{"formula": "trigonal MgPbZnSe3", "sg": "P3m1", "xc": "MACE-MPA-0 (machine-learned potential)", "volume [Å3/atom]": 29.6}
{"formula": "orthorhombic MnWB4", "sg": "Immm", "xc": "r2SCAN meta-GGA", "remark": "doubtful", "volume [Å3/atom]": 8.5}